Within DFT-HSE06, a complex of a B-on-C substitution and interstitial H in 3C-silicon carbide (3C polytype, charge +1, spin 1/2, about C2v symmetry, nucleus: C with 4 Si at 1.88 to 1.89 Å, 6.16 Å from the atom with the most spin, mean of 2 alike) (remark: probably depends on the cell's size) is found to have a principal ¹³C hyperfine value (smallest in size) of 0.14 MHz, a principal ¹³C hyperfine value (middle in size) of 0.15 MHz, a principal ¹³C hyperfine value (largest in size) of 7.71 MHz and a core-polarization part of the isotropic ¹³C hyperfine coupling of -2.83 MHz.